Computed values

An In atom (bonded to 6 O; 3.92 Å from the defect) at interstitial H (charge +1; as a hydroxyl; nearest metals In at 2.6 Å, In at 2.7 Å, In at 2.8 Å, Ga at 2.9 Å and In at 3.5 Å) in a-InGaO (In:Ga = 3:1) was studied in LAK on r2SCAN geometries (remark: such values missed their lab check, which had only other elements; a learned potential made the glass; the sign means little, as η is near 1), where its ¹¹⁵In NMR quadrupolar coupling parameter C_Q equals 164 MHz.